1. V_O near the interface of an amorphous Al2O3 layer on bixbyite In2O3(001), 2.4 Å into the bixbyite In2O3 from interface 1, total charge +2, reaction: H in the O vacancy + H on a nearby anion → the vacancy + H2: HISS (remark: one path at one site in one model; not checked against measurements) activation energy for the reverse reaction, E_a,r 0.24 eV
2. β-Si3N4(0001) with a mixed termination of 6.0 NH2 nm⁻² and 6.0 NH nm⁻², etch step (*N)2SiF2 + HCOOH(g) → (*N)SiF2(OCHO) + *NH (HCOOH breaking the Si-N back bond; once the site has reacted with 1 HF; the site also has a dative bond to *NH2), 1.50 nm² surface cell: RPBE//r2SCAN+rVV10 (remark: r2SCAN+rVV10 missed its lab check on barriers; other bonds change too) ΔE‡_rev 4.25 eV
3. a regular O atom near the interface of HfO2/SiO2 on Si(001), 1.0 Å into the amorphous SiO2 from interface 1, the upper (001) face of Si against SiO2, total charge +1, reaction: H in a bond of the channel → H on the interface's O: HISS (remark: one path at one site in one model; not checked against measurements) activation energy for the reverse reaction, E_a,r 1.38 eV
4. regular Hf-O bond near the a-HfO2/a-InGa3Zn2O8 interface, 3.0 Å into the amorphous HfO2 from interface 1, total charge 0, reaction: Hf-O + H2O → Hf-OH + H-O: r2SCAN meta-GGA (remark: one path at one site in one model; a route with other bond changes is lower; may include a change elsewhere in the stack; the products have a lower arrangement; not checked against measurements) activation energy for the reverse reaction, E_a,r 0.79 eV
5. O vacancy in the vicinity of the a-InGaZnO4/a-HfO2 interface, 0.7 Å into the amorphous HfO2 from interface 2, total charge +2, reaction: H in the O vacancy + H on a nearby anion → the vacancy + H2: r2SCAN meta-GGA (remark: one path at one site in one model; not checked against measurements) activation energy for the reverse reaction, E_a,r 0.32 eV
6. (101) surface of α-cristobalite SiO2 with a single-silanol density of 4.9 nm⁻², etch step (*O)3Sn(OH) + HCl(g) → (*O)3SnCl + H2O(g) (HCl replacing OH; Sn in place of the reacting Si atom), 1.63 nm² surface cell: HSE06-D3(BJ)//r2SCAN+rVV10 with a ωB97M-V cluster correction (remark: r2SCAN+rVV10 missed its lab check on barriers; a higher saddle may lie on the way; the saddle covers only a later part of the step; the saddle covers only part of the step) reverse activation energy relative to the adsorbed products 0.22 eV
7. near-interface Ga dangling bond backed by three N, SiO2 on the polar faces of Al0.25Ga0.75N, 0.6 Å into the Al0.25Ga0.75N from interface 1, the metal face, (0001), of Al0.25Ga0.75N against SiO2, total charge 0, reaction: among the atoms of Ga• + HF, a step that breaks O-H and forms O-H: HISS (remark: one path at one site in one model; a more direct path may be much lower; not checked against measurements) activation energy for the reverse reaction, E_a,r 0.93 eV
8. clean Si(001) 2×1 surface, four-dimer cell, reaction Si2H6(g) → SiH3* + SiH3* (dissociative adsorption; the two halves go to facing atoms of two dimer rows) at whichever two nearby dimer atoms give the lowest path (bare Si and bare Si), 1.18 nm² surface cell: rev-vdW-DF2//r2SCAN+rVV10 (remark: r2SCAN+rVV10 missed its lab check on barriers; a spin crossing wasn't calculated; a state with two lone dangling bonds may have a lower, spin-polarized form; its electronic state is in doubt) backward reaction barrier 1.72 eV
9. H-covered GaN(0001), reaction GaCH3(g) + H* → GaH(CH3)* (insertion in a surface bond) at a surface Ga atom, H on three top atoms in four, 1.05 nm² cell: rev-vdW-DF2//r2SCAN+rVV10 (remark: not checked against measurements; other bonds change too) backward reaction barrier 1.19 eV
10. near-interface Si dangling bond backed by three N, Si3N4 on the polar faces of Al0.25Ga0.75N, 5.1 Å into the amorphous Si3N4 from interface 2, the N face, (000-1), of Al0.25Ga0.75N against Si3N4, total charge 0, reaction: Si-H + H′2 → Si-H′ + HH′: HISS (remark: one path at one site in one model; the products have a lower arrangement; not checked against measurements) activation energy for the reverse reaction, E_a,r 0.77 eV, reaction energy (negative = exothermic) 1.77 eV
11. a Si dangling bond (backed by two Si and one O) near the interface of SiO2 on Si(001), 1.2 Å into the Si from interface 1, total charge 0, reaction: Si• + NH3 → Si-NH2 + H: LC-ωPBE (remark: one path at one site in one model; the released atom ends up bonded, not free; an end point may not be fully relaxed; more than one step, with one saddle converged; the path dips below its end; not checked against measurements) activation energy for the reverse reaction, E_a,r 0.57 eV
12. threefold-coordinated Si atom bonded to two Ge and one O close to the interface between a HfO2/SiO2 bilayer and Si0.75Ge0.25(001) epitaxially strained to Si, 0.4 Å into the Si0.75Ge0.25 from interface 4, the lower (001) face of Si0.75Ge0.25 against SiO2, total charge -1, reaction: Si-H + H in a bond of the channel → bare Si + H2: HISS (remark: one path at one site in one model; the bonds that change differ from those named; the products have a lower arrangement; the same calculation in HSE06 missed its lab check) activation energy for the reverse reaction, E_a,r 0.78 eV, reaction energy (negative = exothermic) 1.01 eV
13. a Si dangling bond (backed by three O) near the interface of SiO2 on Si0.75Ge0.25(110) strained to Si, 4.3 Å into the amorphous SiO2 from interface 2, total charge 0, reaction: Si• + NH3 → Si-NH2 + H: LC-ωPBE (remark: one path at one site in one model; the bonds that change differ from those named; an end point may not be fully relaxed; the products have a lower arrangement; not checked against measurements) activation energy for the reverse reaction, E_a,r 0.52 eV
14. fluorinated monoclinic HfO2(-111), with 18.3 F per nm², etch step *HfF5 + *O + HF(g) + HF(g) → *HfF5-F + *O-H + HF(g) (HF splitting its H-F bond over HfF5 and O, with a second HF as the proton's relay), 1.31 nm² cell: ωB97M-V//r2SCAN+rVV10 (remark: not checked against measurements; other bonds change too; the barrier may be largely the molecule's release from another site; the product isn't quite the equation's; the surface is metastable, as it has a lower form) reverse activation energy from an intermediate 0.54 eV
15. H-covered Si0.5Ge0.5(100) surface (2×1, 1 H on each dimer atom), etch step (*Ge)(*GeH)(*Si)SiF + HF(g) + H2O(g) → (*GeH)(*Si)SiF2 + *GeH + H2O(g) (HF breaking the Si-Ge back bond, with H2O as the proton's relay), silicon atom with starting bonds of 1.61 Å to fluorine, 2.36 Å to silicon and 2.39 and 2.46 Å to germanium, losing the 2.39 Å bond, 1.22 nm² simulation cell: RPBE//r2SCAN+rVV10 (remark: r2SCAN+rVV10 missed its lab check on barriers; a higher saddle may lie on the way; one random arrangement of the alloy; the saddle covers only a later part of the step; the saddle covers only part of the step) reverse activation energy relative to the adsorbed products 1.20 eV
16. regular Al-Sn bond near the interface of amorphous Al2O3 on SnO(001), 0.7 Å into the SnO from interface 1, total charge 0, reaction: Al-Sn + H2 → Al-H + H-Sn: HISS (remark: one path at one site in one model; not checked against measurements) activation energy for the reverse reaction, E_a,r 0.41 eV
17. near-interface O vacancy in GeO2/Ge(001), 0.6 Å into the amorphous GeO2 from interface 1, total charge 0, reaction: Ge-Ge + H2O → Ge-OH + H-Ge: RPBE (remark: one path at one site in one model; an end point may not be fully relaxed; may include a change elsewhere in the stack; not checked against measurements) activation energy for the reverse reaction, E_a,r 0.85 eV
18. adsorbate-free MgO(100), etch step SF4(g) → F (on 1 Mg) + SF3 (on 2 Mg and 1 O) (SF4 breaking its S-F bond), 1.41 nm² surface cell: r2SCAN+rVV10 (remark: not checked against measurements; a barrierless path may exist; the path starts from an adduct; the saddle covers only a later part of the step; the saddle covers only part of the step) ΔE‡_rev 0.09 eV
19. Si4O5N2/Si(001), Si dangling bond (backed by three Si, a model of the Pb1 centre) near the interface, 1.0 Å into the Si from interface 2, total charge 0, reaction: Si-H → bare Si + H on a nearby anion: RPBE (remark: one path at one site in one model; the end is hardly a minimum; the same calculation in HSE06 missed its lab check) activation energy for the reverse reaction, E_a,r 0.01 eV, reaction energy (negative = exothermic) 1.68 eV
20. In2O3 (bixbyite), (111) surface, no adsorbates, ligand transfer O* + BBr3 → O-BBr2* + Br*, which hands Br to a top In atom (originally bonded to 5 O), 1.78 nm² surface cell: r2SCAN+rVV10 (remark: not checked against measurements; a higher saddle may lie on the way; the barrier may be largely the molecule's release from another site; the ligand ends on another atom; the saddle covers only a later part of the step; the saddle covers only part of the step) backward reaction barrier 0.02 eV
21. silicon dangling bond with two N neighbors and one O neighbor, near the interface between Si(001) and Si2N2O, 3.4 Å into the amorphous Si2N2O from interface 2, total charge 0, reaction: Si• + NH3 → Si-NH2 + H: r2SCAN+rVV10 (remark: one path at one site in one model; the bonds that change differ from those named; the released atom ends up bonded, not free; not checked against measurements) activation energy for the reverse reaction, E_a,r 1.26 eV
22. near-interface Ga dangling bond with three N back-bonds at HfO2/GaN(0001), 0.7 Å into the GaN from interface 1, the Ga face, (0001), of GaN against HfO2, total charge 0, reaction: Ga• + H2 → Ga-H + H: r2SCAN+rVV10 (remark: one path at one site in one model; the end was held apart, and is no minimum; the released atom ends up bonded, not free; a doubtful saddle; no saddle lies above both ends; not checked against measurements) activation energy for the reverse reaction, E_a,r 0.00 eV
23. near-interfacial V_O in model 2 of an amorphous SiO2/InGaZnO4 bilayer, both layers amorphous, 5.4 Å into the amorphous SiO2 from interface 1, total charge +1, reaction: Si-H-Si → Si-Si + H on a nearby anion: HISS (remark: one path at one site in one model; the products have a lower arrangement; not checked against measurements) activation energy for the reverse reaction, E_a,r 1.88 eV, reaction energy (negative = exothermic) 0.48 eV
24. O vacancy in the vicinity of the a-In3GaZn2O8/a-Al2O3 interface, 6.6 Å into the amorphous In3GaZn2O8 from interface 2, total charge 0, reaction: the O vacancy + H2 → 2 H on its cations: r2SCAN meta-GGA (remark: one path at one site in one model; the H2 is bound to the site; an end point may not be fully relaxed; more than one step, with one saddle converged; not checked against measurements) activation energy for the reverse reaction, E_a,r 1.05 eV
25. C dangling bond (three Si back bonds) near the interface of SiO2 with the polar faces of 4H-SiC, 0.8 Å into the 4H-SiC from interface 2, the C face, (000-1), of 4H-SiC against SiO2, total charge +1, reaction: among the atoms of C-H + H in a bond of the channel, a step that breaks C-H and Si-H and forms C-H and C-Si: r2SCAN meta-GGA (remark: one path at one site in one model; a more direct path may be much lower; the products have a lower arrangement; the same calculation in HSE06 missed its lab check) activation energy for the reverse reaction, E_a,r 0.85 eV
26. regular Si-N bond near the interface of Si3N4 on the polar faces of GaN, 1.1 Å into the amorphous Si3N4 from interface 2, the N face, (000-1), of GaN against Si3N4, total charge 0, reaction: Si-N + H2O → Si-OH + H-N: r2SCAN meta-GGA (remark: one path at one site in one model; the bonds that change differ from those named; an end point may not be fully relaxed; may include a change elsewhere in the stack; more than one step, with one saddle converged; the path dips below its end; not checked against measurements) activation energy for the reverse reaction, E_a,r 1.73 eV
27. a regular Hf-O bond near the interface of amorphous HfO2 on amorphous InGaZn4O7, 0.9 Å into the amorphous HfO2 from interface 1, total charge 0, reaction: Hf-O + H2 → Hf-H + H-O: r2SCAN+rVV10 (remark: one path at one site in one model; not checked against measurements) activation energy for the reverse reaction, E_a,r 0.81 eV
28. O vacancy in the vicinity of the a-InGa3Zn2O8/a-Al2O3 interface, 5.1 Å into the amorphous Al2O3 from interface 2, total charge +2, reaction: H in the O vacancy + H on a nearby anion → the vacancy + H2: r2SCAN meta-GGA (remark: one path at one site in one model; not checked against measurements) activation energy for the reverse reaction, E_a,r 0.02 eV
29. fluorinated monoclinic ZrO2(-111), with 18.0 F per nm², etch step *ZrF4 + HF(g) → *ZrF4-F + H (on 1 O) (HF splitting its H-F bond), at a site with one Zr that starts bonded to O at 1.97, O at 1.99, O at 2.24, F at 2.02, F at 2.07, F at 2.16 and F at 2.36 Å, 1.33 nm² cell: r2SCAN+rVV10 (remark: not checked against measurements; the product is barely a minimum; the surface is metastable, as it has a lower form) ΔE‡_rev 0.02 eV
30. an O vacancy near the interface of amorphous HfO2 on amorphous In3GaZn2O8, 0.5 Å into the amorphous In3GaZn2O8 from interface 2, total charge 0, reaction: the O vacancy + H2 → 2 H on its cations: RPBE (remark: one path at one site in one model; may include a change elsewhere in the stack; not checked against measurements) activation energy for the reverse reaction, E_a,r 0.76 eV
31. O vacancy near the interface of amorphous HfO2 on monolayer WSe2, 2.0 Å into the amorphous HfO2 from interface 1, total charge 0, reaction: the O vacancy + H2 → 2 H on its cations: HSE06+D3(BJ) (remark: one path at one site in one model; the H2 is bound to the site; a doubtful saddle; no saddle lies above both ends; not checked against measurements) activation energy for the reverse reaction, E_a,r 1.81 eV
32. fluorinated beta-Ga2O3(010), 11.6 F/nm², ligand transfer F* + HI → I* + HF, which hands I to a top Ga atom (originally bonded to 3 F and 2 O), 1.37 nm² surface cell: RPBE//r2SCAN+rVV10 (remark: r2SCAN+rVV10 missed its lab check on barriers; a higher saddle may lie on the way; the saddle covers only a later part of the step; the saddle covers only part of the step; the saddle may be that of another motion; the surface is metastable, as it has a lower form) reverse activation energy from the adsorbed products 0.32 eV